[r2SCAN+rVV10 with HSE06 band edges] film of tetragonal CdSiAs2(110) on orthorhombic SrZnO2(101): valence band offset of the film with respect to the substrate = 1.30 eV, conduction band offset of the film with respect to the substrate = -1.10 eV
[r2SCAN+rVV10] hexagonal Si3N4(10-10) on tetragonal AlInP2(100) [zincblende (110)]: work of separation = 1.94 J m⁻², d_min (film–substrate) = 1.76 Å, interfacial dipole energy = 1.51 eV
[r2SCAN+rVV10] cubic FeNi3(100) on tetragonal Zr3GeO8(001) (remark: this method failed a lab check: work of separation): work of separation = 1.95 J m⁻²
[r2SCAN+rVV10] P42/mnm IrO2(100) on C2221 Y3TaO7(100): d_min (film–substrate) = 1.87 Å, interfacial dipole energy = 2.40 eV
[r2SCAN+rVV10 with HSE06 band edges] film of cubic CdF2(110) on tetragonal CuGaS2(110): valence band offset of the film with respect to the substrate = -4.10 eV, conduction band offset of the film with respect to the substrate = -1.06 eV
[r2SCAN+rVV10 with HSE06 band edges] cubic Fe(110)/rhombohedral Ba3As2O8(01-12) (remark: this method failed a lab check: a barrier's change between two metals on one substrate): n-type Schottky barrier = 1.97 eV, p-type Schottky barrier = 4.30 eV
[HSE06+SOC] In0.1875Al0.1875Ga0.625As0.5Sb0.5/In0.5Al0.5As0.75Sb0.25, strained to In0.5Al0.5As0.75Sb0.25 (001): conduction band offset of the second layer with respect to the first layer = 0.00264 eV, valence band offset of the first layer with respect to the second layer = 0.299 eV, computed band gap Eg of the first layer = 0.787 eV, computed band gap Eg of the second layer = 1.09 eV
[DFT-HSE06] Cd2HgO3 (R-3m, rhombohedral): computed smallest direct band-gap energy Eg,dir = 1.48 eV, bandgap calculated with spin–orbit coupling (SOC) = 1.34 eV
[r2SCAN+rVV10 with HSE06 band edges] film of rhombohedral InSe(0001) on cubic MgTe2(110): valence band offset of the film with respect to the substrate = -0.353 eV, conduction band offset of the film with respect to the substrate = -0.972 eV
[r2SCAN+rVV10 with HSE06 band edges] film of TiO2(112) [I41/amd] on spinel MgIn2S4(100): valence band offset of the film with respect to the substrate = -1.28 eV, conduction band offset of the film with respect to the substrate = -0.414 eV
[r2SCAN+rVV10] hexagonal SrPd5(10-10) on tetragonal BaTiO3(100), coincidence cell 2 (remark: this method failed a lab check: work of separation): work of separation = 1.55 J m⁻²
[r2SCAN+rVV10] orthorhombic SrZnO2(001) on cubic Si(111): work of separation = 2.16 J m⁻², d_min (film–substrate) = 1.73 Å, interfacial dipole energy = -1.91 eV